DFT results

Task: estimate the r2SCAN result for an arsenic-on-oxygen substitution (As_O) in rutile titania (remark: this charge state isn't settled).
Answer: shortest As–O separation, defect charge +7 1.67 angstrom and arsenic displacement from the lattice site in the +7 charge state 1.70 angstrom

Q: What does DD-RSH-CAM give for an arsenic-on-oxygen substitution (As_O) in rhombohedral PZT 50/50 in R3m, No. 160 (9b site bonded to 1 Zr, 1 Ti and 1 Pb, average bond length 2.19 Å)?
A: The shortest As–O separation, defect charge +7 is 1.68 angstrom and the arsenic displacement from the lattice site in the +7 charge state is 2.65 angstrom.

Q: What does DD-RSH-CAM give for As on O's site in HfSiO4 in I41/amd?
A: The shortest As–O separation, defect charge +7 is 1.71 angstrom and the arsenic displacement from the lattice site in the +7 charge state is 1.57 angstrom.